Computed values

NH₂ adsorbed on the clean Cu(100) surface, associative (non-dissociative) adsorption at 0.99 nm⁻² by vdW-DF2 → shortest bond from adsorbate N to surface Cu 2.01 Å